{"formula": "product complex (PC) for the abstraction RhF₆(g) + SiCl₃(g) → RhF₅(g) + SiCl₃F(g)", "case": "triplet multiplicity", "xc": "ωB97X-D3(BJ)", "rhodium–fluorine distance for the bond that the reaction cleaves [Å]": 2.17, "Mayer bond index of the Rh-F bond that the reaction cleaves": 0.21, "d(Si–F) for the bond formed by the reaction [Å]": 1.64, "MBO of the Si–F bond that forms in the reaction": 0.87}
{"formula": "RhF₆ + BCl₃ → RhClF₅ + BCl₂F ligand-exchange transition state in the gas phase", "case": "on the quartet potential energy surface", "xc": "ωB97X-D3(BJ)", "r_Rh–F (breaking bond) [Å]": 2.95, "Mayer bond order (MBO) of the Rh–F bond being broken": 0.05, "r_B–Cl (breaking bond) [Å]": 1.94, "Mayer bond order (MBO) of the B–Cl bond being broken": 0.80, "interatomic distance R(Rh-Cl) of the incipient bond [Å]": 3.25, "MBO of the forming Rh–Cl bond": 0.12}
{"formula": "the reactant complex of the gas-phase protolysis RhF6 + (CH3)3CNH2 → Rh((CH3)3CNH)F5 + HF", "case": "quartet", "xc": "ωB97X-D3(BJ)", "rhodium–fluorine distance for the bond that the reaction cleaves [Å]": 1.92, "Mayer bond index of the Rh-F bond that the reaction cleaves": 0.61, "hydrogen–nitrogen distance for the bond that the reaction cleaves [Å]": 1.04, "Mayer bond index of the H-N bond that the reaction cleaves": 0.89, "d(Rh–N) for the bond formed by the reaction [Å]": 3.28, "MBO of the Rh–N bond that forms in the reaction": 0.03}